Within r2SCAN+U, the (101) surface of ZnMn2O4 (I41/amd) (ending in half a plane of Mn over Zn) is found to have a vertical relaxation of surface manganese (negative towards the centre of the slab) of -0.09 angstrom. Cl on O's site in BaMg(CO3)2 (R-3c) was studied in r2SCAN with HSE06 band edges (remark: further charges may be stable), where its number of singly occupied orbitals in the +1 charge state equals 0.00, its number of singly occupied orbitals in the 0 charge state equals 1 and its number of singly occupied orbitals in the -1 charge state equals 0.00. Within r²SCAN, the (310) surface plane of Cd2MgO3 (Cmc2_1) (outermost layer O, subsurface MgCd2O2, from the bulk band edges) is found to have a valence band maximum below the vacuum level of 6.00 eV. VZn2BiO6 (P-1) was studied in r²SCAN, where its formation energy from the elements equals -1.92 eV per atom. Fe on Al's site in La3AlO6 (Cmc21) was studied in r2SCAN with HSE06 band edges, where its charge-state transition level (-/0) referenced to the VBM equals 3.93 eV, its charge-state transition level (-/0) under the CBM equals 1.87 eV, its charge-state transition level (2-/-) referenced to the VBM equals 4.69 eV, its charge-state transition level (2-/-) under the CBM equals 1.11 eV, its charge-state transition level (3-/2-) referenced to the VBM equals 5.68 eV and its charge-state transition level (3-/2-) under the CBM equals 0.12 eV. The N_O defect in Li2PtI6O18 (P3) (Wyckoff 3d, x = 0.53, y = 0.39, z = 0.32) was studied in r2SCAN with HSE06 band edges, where its number of singly occupied orbitals in the +3 charge state equals 0.00, its number of singly occupied orbitals in the +2 charge state equals 1, its number of singly occupied orbitals in the +1 charge state equals 0.00, its number of singly occupied orbitals in the 0 charge state equals 1 and its number of singly occupied orbitals in the -1 charge state equals 0.00. A chemically disordered alloy of CdxPb1−xSe (x = 0.639) (P6_3mc) was studied in r2SCAN+rVV10 (remark: The cell didn't keep the structure that is given, since its atoms moved up to 1.8 Å from their sites, so its values are those of a distorted form), where its cell volume per atom equals 29.7 Å^3/atom. Within r2SCAN+rVV10, the (010) surface of Ba3GeO (Pnma) (ending in half a plane of Ba over O) is found to have an E_vac − EF of 1.93 eV. Within r2SCAN+U, the V_Ba⁰ defect in barium nickel tungstate (Fm-3m) (barium chemical potential at its upper limit) is found to have a total magnetic moment change ΔM of 2 μ_B. The (112) surface of Ta2Ge (I4/mcm) (ending in Ta over Ta2Ge2) was studied in r²SCAN, where its E_vac − EF equals 4.15 eV. The (10-11) surface plane of SnPbTe2 (R-3m) (outermost layer half a plane of Pb, subsurface Te, from the bulk band edges) was studied in HSE, where its EA equals 3.63 eV. The (110) surface of Ga2GeO5 (Pnnm) (ending in 2 O over half a plane of Ga2Ge2O2 and O) was studied in r²SCAN, where its occupied surface-state level above the bulk VBM equals 1.47 eV and its direction-averaged surface stress (tensile positive) equals 1.4 N/m. The (11-20) surface plane of HgK6Se4 (P6_3mc) (outermost layer K, subsurface KSe, from the bulk band edges) was studied in r2SCAN+rVV10, where its EA equals 1.41 eV. Within r²SCAN, the (001) surface of CaIrZn3 (P4/nmm) (ending in Zn over 2 Ca) is found to have an E_vac − EF of 3.50 eV. Within r2SCAN with HSE06 band edges, the F_Se defect in ZnMg2SeS2 (Cmc2_1) is found to have a number of singly occupied orbitals in the +1 charge state of 0.00, a number of singly occupied orbitals in the 0 charge state of 1 and a number of singly occupied orbitals in the -1 charge state of 0.00. Within r²SCAN, the (20-1) surface plane of In4Ag2La3 (C2/m) (outermost layer La, subsurface Ag and, on the other side, outermost layer Ag, subsurface LaIn) is found to have an average surface energy of 0.98 J m-2 and a mean tensile surface stress averaged over in-plane directions of 0.3 N/m.